According to r2SCAN, HfTa2P in Cmcm has an interband ε2 at 0.5 eV of 33, an interband ε2 at 0.75 eV of 34, an interband ε2 at 1 eV of 31, an interband ε2 at 1.25 eV of 29, an interband ε2 at 1.5 eV of 27 and an interband ε2 at 2 eV of 22.

According to r2SCAN, Sc₄BiP₂ in Cmcm has a Sc 3d projected DOS at the Fermi level (states/eV per Sc atom) of 0.88, a Bi 6s projected DOS at the Fermi level (states/eV per Bi atom) of 0.004, a Bi 6p projected DOS at the Fermi level (states/eV per Bi atom) of 0.098 and a P 3p projected DOS at the Fermi level (states/eV per P atom) of 0.063.